| Compound | Symmetry | Case | Method | Remark | Result |
|---|---|---|---|---|---|
| ZrSi2 (zirconium disilicide) | Cmcm, no. 63 | silicon self-interstitial | r2SCAN meta-GGA | another form has nearly the same energy | relaxation volume (216-site supercell) 15.5 Å³; distance from the defect atom to the nearest Si atom 2.32 Å; Bader charge of the Si defect atom -0.29 e |
| SiC | P63mc | Se on Si's site at the triple Shockley stacking fault (5,3) on (0001), 4H polytype, Zhdanov numbers counted towards the Si face, charge 0 | r2SCAN (VASP) | - | relaxation volume (far from the fault) 8.8 Å³ |
| anatase TiO2 | I41/amd | Cr on Ti's site, in its lowest form at each charge | r2SCAN meta-GGA | not checked against measurements | relaxation volume (charge -1, Fermi level at the valence band top) -1.1 Å³; relaxation volume (charge -1, Fermi level at the conduction band bottom) -0.5 Å³ |
| NbSi2 | P6222 | interstitial O | r2SCAN meta-GGA | - | relaxation volume (243-site supercell) 8.0 Å³; distance from the defect atom to the nearest Si atom 1.68 Å; Bader charge of the O defect atom -1.75 e |
| ordered Hf0.5Zr0.5O2 | Pc, no. 7 | carbon-on-oxygen substitution paired with an oxygen vacancy defect, an ordered alloy, in its lowest form at each charge | HSE06 hybrid DFT | not checked against measurements | relaxation volume (charge 0) 3.7 Å³; slope of the formation energy with tensile biaxial strain in the (001) plane (charge 0) 16 meV/%; slope of the formation energy with tensile strain under uniaxial stress along [100] (charge 0) 93 meV/% |
| beta-silicon nitride | P63/m, no. 176 | platinum-on-silicon substitution, in its lowest form at each charge | HSE06 hybrid DFT | not checked against measurements | relaxation volume (charge +1, Fermi level at the valence band top) 5.7 Å³; relaxation volume (charge +1, Fermi level at the conduction band bottom) 7.9 Å³ |
| CuAl2 | I4/mcm | Hf on Al's site | r2SCAN meta-GGA | - | relaxation volume (192-site supercell) 6.4 Å³; distance from the defect atom to the nearest Cu atom 2.77 Å; displacement of the Hf defect atom from the center of its site 0.48 Å |
| wurtzite aluminum nitride | P63mc, no. 186 | sulfur-on-nitrogen substitution paired with a nitrogen vacancy defect, in the lowest form on its migration path | DD-r2SCAN | the pair may not be bound; a rival form or path lies close; not checked against measurements | relaxation volume (charge +2, Fermi level at the valence band top) 11.5 Å³; relaxation volume (charge +2, Fermi level at the conduction band bottom) 25.5 Å³ |
| baddeleyite (zirconia) | - | ruthenium-on-zirconium substitution, in its lowest form at each charge | r2SCAN meta-GGA | not checked against measurements | relaxation volume (charge +1, Fermi level at the valence band top) -2.7 Å³; relaxation volume (charge +1, Fermi level at the conduction band bottom) -2.5 Å³ |
| corundum (alumina) | - | nitrogen-on-oxygen substitution paired with an oxygen vacancy defect, in its lowest form at each charge | HSE06 hybrid DFT | not checked against measurements | relaxation volume (charge 0) 2.6 Å³ |
| wurtzite ZnO | P63mc | interstitial C, in the lowest form on its migration path | HSE06 hybrid DFT | a rival form or path lies close; not checked against measurements | relaxation volume (charge +4, Fermi level at the valence band top) 39.3 Å³; relaxation volume (charge +4, Fermi level at the conduction band bottom) 49.7 Å³ |
| Ir | Fm-3m | interstitial C, most stable site, C next to 6 Ir | r2SCAN meta-GGA | rough, from a coarse k-mesh | relaxation volume 8.9 Å³ |